Within PET-MAD-S 1.6 (machine-learned potential), Al3InSn4Sr4 (P3m1, No. 156) is found to have a volume of 29.6 Å³ per atom.
Sc2AlN3 (P-3m1) was studied in GGA-PBE, where its volume equals 10.5 Å³ per atom.
Co6IrPd (Pmm2, No. 25) was studied in SevenNet-l3i5 (machine-learned potential), where its volume equals 12.2 Å³ per atom.
CGePb2 (R3m, No. 160) was studied in MACE-MPA-0 (machine-learned potential), where its volume equals 25.1 Å³ per atom.
Al4Ga3N8Sc (R-3m, No. 166) was studied in PET-OMat-S (machine-learned potential), where its volume equals 9.3 Å³ per atom.
FeMnTe2 (P-3m1, No. 164) was studied in GGA-PBE, where its volume equals 19.9 Å³ per atom.
Within GGA-PBEsol, Al5V2 (P4/mbm, No. 127) is found to have a volume of 15.5 Å³ per atom.
Sb2STe2 (R3m) was studied in SevenNet-0+D3(BJ) (machine-learned potential), where its volume equals 28.9 Å³ per atom.
Within GGA-PBEsol, Mo2AsP3 (Cm) is found to have a volume of 14.9 Å³ per atom.
Within GGA-PBE, VWMoSi6 (Fmm2) is found to have a volume of 13.4 Å³ per atom.
Within r²SCAN, Ba3Al3Si2Ge (R32) is found to have a volume of 28.0 Å³ per atom.
ZrNb2CN2 (Immm) was studied in GGA-PBEsol, where its volume equals 11.1 Å³ per atom.
MgPb4S4Se2Sn (Pm, No. 6) was studied in PET-OMAD-S (machine-learned potential), where its volume equals 24.9 Å³ per atom.
Within MACE-MPA-0 (machine-learned potential), Nb2O8SnZr (I-42m, No. 121) is found to have a volume of 11.5 Å³ per atom.
Within GGA-PBEsol, Al3Cu2 (Immm, No. 71) is found to have a volume of 13.8 Å³ per atom.
Within GGA-PBE, RuNi (R-3m) is found to have a volume of 12.5 Å³ per atom.